DFT results

compound & space group & case & theory & remark & result \\
\hline
a-HfO$_2$ with 6.7 F/nm² & - & reaction HfCl* + F* + HCl(g) → HfCl2* + HF(g) at a top Hf atom (originally bonded to 5 F and 1 O), 1.19 nm² cell & rev-vdW-DF2//r²SCAN+rVV10 & not checked against measurements; a state may be metastable; one patch of a glass that a learned potential made; the surface is metastable, as it has a lower form & reaction energy of the ligand's uptake 0.26 eV \\
interstitial oxygen in low-density amorphous InGaZnO$_4$ (4.75 g/cm³) & - & at a site where it rests at charge 0 as a peroxide ion, with O bonded to Zn at 1.95 Å, In at 2.15 Å, and O bonded to Zn at 2.12 Å, In at 2.29 Å, In at 2.31 Å & DD-PBE0 & a learned potential made the glass; not checked against measurements, and a related check on crystals missed; one site in one model & transition level below conduction band (0/-2) 1.66 eV; transition level above valence band (0/-2) 2.57 eV \\
amorphous SiO2 with 4.1 OH per nm² & - & reaction benzotriazole → C6H4N3* + H* (by N-H scission, opening one of the surface's Si-O bonds), 1.45 nm² cell & ωB97M-V//r²SCAN+rVV10 & not checked against measurements; one patch of a glass that a learned potential made; the slab has a lower form & reaction energy (from the separated reactants to the adsorbed products) -0.37 eV \\
atomic Br adsorbed on Si-terminated C49-TiSi2(021) (axes a < c < b) & - & - & rev-vdW-DF2 & this method missed its lab check on binding energies & harmonic free energy of adsorption at 10 Pa (200 °C) -2.29 eV; harmonic free energy of adsorption at 10 Pa (300 °C) -2.08 eV; harmonic free energy of adsorption at 10 Pa (400 °C) -1.87 eV \\
amorphous In-Ga-O with In:Ga = 1:5 & - & O atom (bonded to 2 In and 1 Ga; 3.58 Å from the defect) at an O vacancy holding one H (charge +1; as H on metal; the missing O was bonded to 1 In and 3 Ga; nearest metals Ga at 2.0 Å, In at 2.3 Å, Ga at 2.4 Å, Ga at 2.9 Å and In at 3.6 Å) & r2SCAN & such values missed their lab check; a learned potential made the glass & quadrupole coupling C_Q of ¹⁷O 5.44 MHz; field-gradient asymmetry η 0.61 \\
gaseous IrCp(NMe3) & - & name: (cyclopentadienyl)(trimethylamine)iridium & ωB97X-D3(BJ) & - & Hirshfeld charge on the Ir atom -0.07 e; Hirshfeld charge on the cyclopentadienyl ligand -0.16 e; Hirshfeld charge on the trimethylamine ligand 0.24 e; Hirshfeld spin population on the Ir atom 1.52; Hirshfeld spin population on the cyclopentadienyl ligand 0.35; Hirshfeld spin population on the trimethylamine ligand 0.12 \\
IrSi(101) slab & Pnma, orthorhombic & outer planes as cut: Ir2/Ir2/Si/Si at depths of 0.0/1.7/1.9/2.5 Å, axes: 5.6 × 3.3 × 6.3 Å & RPBE//rev-vdW-DF2 & not checked against measurements & surface energy (at mid-range chemical potentials) 3.63 J/m2 \\
amorphous oxide with a metal composition of In:Ga:Zn = 1:4:1 & - & Ga atom (neighbours O at 1.82, 1.87, 1.88 and 1.88 Å; nearest metal Ga at 2.87 Å; 3.72 Å from the defect) at interstitial H (charge +1; as a hydroxyl; nearest metals In at 2.5 Å, In at 2.7 Å, Ga at 3.0 Å, In at 3.2 Å and In at 3.3 Å) & r2SCAN & such values missed their lab check; a learned potential made the glass; the sign means little, as η is near 1 & quadrupole coupling C_Q of ⁷¹Ga -10.4 MHz; field-gradient asymmetry η 0.97 \\